DFT results

When α-magnesium hydride is calculated with derived from HSE06, and from the study of self-trapping (r²SCAN, with the carrier's self-interaction removed), with any spin-orbit correction, the theoretical band gap (including any spin-orbit correction) minus the self-trapped hole level depth is 1.24 eV.